Computed values

Within r²SCAN, Co2InNi2U in No. 44 is found to have an atomic volume of 13.8 Å³ per atom.
BaSi7P10 in P1 (+1.6% biaxial strain in the (001) plane) was studied in GGA-PBEsol, where its atomic volume equals 20.6 Å³ per atom.